DFT results

cerussite (PbCO3) (space group Pnma), +2% biaxial strain in the (001) plane, other dimensions held by HSE06@PBE -> calculated smallest direct gap 4.918 eV [experimental value: unstrained PbCO3 (Pnma): band gap 4.4 eV]
NaBiNH (space group R3m) by vdW-DF -> formation enthalpy 0.10 eV per atom
TiAsCl (space group P3m1), (0001)-plane biaxial strain: +1% by LDA -> calculated electronic band gap 0.57 eV
NiCu (space group Cmmm) by EAM (force field) -> average volume per atom 11.9 Å^3/atom
In5P2As3 (space group Imm2), +2% biaxial strain in the (010) plane, other dimensions held by PET-MAD-S 1.6 (machine-learned potential) (remark: without LO-TO splitting) -> highest-frequency Γ mode without LO–TO splitting 301 cm-1
MnCoTe₂S₂ (space group Pm) by PBE -> formation enthalpy -0.23 eV per atom
BaSnS2 (space group R-3m), on the lattice of PbSnS2 by PBE -> compression modulus 75 GPa
PbHgSSe (space group P3m1), at a pressure of 2 GPa by PET-OMAD-S (machine-learned potential) -> average volume per atom 30.2 Å^3/atom
Ge3N4 (space group I-43d), +2.4% uniaxial strain along [110], other dimensions held by HSE06@PBE -> calculated smallest direct gap 2.978 eV
AlN (aluminum nitride) (space group P-6m2) by LDA (remark: doubtful: it includes the strain energy of another functional's geometry) -> total energy with respect to the NaCl-type structure 690.0 meV atom⁻¹
ordered TlCl₀.₅I₀.₅ (space group Amm2) by LDA -> average volume per atom 31.5 Å^3/atom
V₂MoRu (space group Fm-3m) by WC (remark: without LO-TO splitting) -> highest-frequency Γ mode without LO–TO splitting 255 cm-1
HfSn2SiO8 (space group Pmmm) by PBEsol -> frequency of the lowest Γ-point optical mode (negative values denote imaginary frequencies) 73.42 cm-1
Li2FeO3 (space group C2/m), +2% biaxial strain in the (001) plane, other dimensions held by PBEsol -> D(E) averaged from about 0.4 eV below to about 0.4 eV above EF 0.416 states/eV per atom, highest spin moment of any atom 1.688 μB, strain energy Es 5.859 meV atom⁻¹, half-trace of the in-plane stress tensor (compression negative) 6.231 GPa
NaLiTa2O6 (space group R3) by MACE-MPA-0 (machine-learned potential) -> shear modulus (VRH average) 70.68 GPa, E_Hill 172.7 GPa, elastic stiffness c11 200.7 GPa, elastic stiffness c12 41.08 GPa, elastic stiffness c13 60.79 GPa, elastic stiffness c33 206.3 GPa
SiO₂ (silica) (space group P6₂22) by r²SCAN -> conduction-band effective mass 0.52 mₑ [experimental value: SiO2 (amorphous): electron mass 0.5 m_e (film, tunnelling effective mass, thermally grown thin oxide, Fowler-Nordheim tunnelling)]